Computed values

crystal; space group; theory; remark; result
ZnIr6Fe2; P42/mnm; r²SCAN; -; "Bader partial charge averaged over Fe sites 0.78 e; Bader partial charge averaged over Ir sites -0.35 e; Bader partial charge averaged over Zn sites 0.53 e"
EuLaH5; I41md; r²SCAN; -; "abs. cross section per particle volume (small sphere in water, 400–700 nm) 4.0 μm²/μm³; abs. cross section per particle volume (small sphere in water, 700–1350 nm) 4.6 μm²/μm³"
BiZnAu4; P4/mmm; r²SCAN; -; "magnitude of the Bi quadrupole coupling constant 199 MHz; highest NQR transition frequency for Bi 33.2 MHz"
CrYbPoO6; P-31c; r²SCAN; -; "E_above_hull 154 meV atom⁻¹; cohesive energy (E_coh) 4.74 eV per atom; density 7.74 g cm⁻³; formation energy per atom including spin-orbit coupling -1.922 eV per atom"
BeCdSe2; Cm; r²SCAN; -; electron band mass 0.19 m₀
MoAgNaBr6; P-31c; r2SCAN+U+rVV10; -; "ab-plane hole mass 2.8 m₀; effective mass of holes in the c direction 1.0 m₀"
ZnEuBaTe3; Cmcm; r2SCAN+rVV10; -; calculated energy gap including spin-orbit interaction 0.00 eV
PZT 60/40; Cmm2; GW (G₀W₀@r2SCAN); -; calculated band-gap energy 3.7 eV
Sc3CoGa5; Amm2; r²SCAN; -; electronic DOS at the Fermi energy 0.22 per eV per atom
AuPdLaGe2; P4/nmm; r²SCAN; -; "reflectance at 450 nm 46 %; reflectance at 550 nm 51 %; reflectance at 633 nm 48 %; reflectance at 650 nm 49 %"
AlPtSr2; Amm2; r²SCAN; -; "average Bader volume of Sr 22.9 Å3; average Bader volume of Pt 46.2 Å3; average Bader volume of Al 27.9 Å3"
Fe6VSi5; Immm; r²SCAN; -; "elastic modulus c11 451 GPa; elastic modulus c12 139 GPa; elastic modulus c13 141 GPa; elastic modulus c22 492 GPa; elastic modulus c23 139 GPa; elastic modulus c33 436 GPa"
HfTaMn4; P-6m2; r²SCAN; -; "electric field gradient V_zz at Hf -4.54 ×10²¹ V/m²; hafnium electric field gradient (EFG) asymmetry parameter 0.37; magnitude of the Hf quadrupole coupling constant 370 MHz; highest NQR transition frequency for Hf 78.2 MHz; electric field gradient V_zz at Ta -11.3 ×10²¹ V/m²; tantalum electric field gradient (EFG) asymmetry parameter 0.28"
MnMgS2; R3m; r²SCAN; -; maximum integrated spin magnetization within an atomic sphere 4.18 μB
NiFeYSi2; I-4m2; r²SCAN; metallic, and in good metals electrons carry most of the heat; "K/G 1.58; longitudinal speed of sound 6.44 km/s; shear wave velocity 3.77 km/s; average sound speed v_avg 4.18 km/s; Debye temperature θ_D 504 K; κ_min 1.3 W m⁻¹ K⁻¹"
C10H10CuN2O4; P-1; r2SCAN+rVV10; -; "E_above_hull 233 meV atom⁻¹; cohesive energy (E_coh) 4.96 eV per atom; density 1.77 g cm⁻³"